{"compound": "WO2", "space_group": "P21/c", "method": "PBE", "W-site bond length averaged over the 7 nearest neighbours [Å]": 2.091}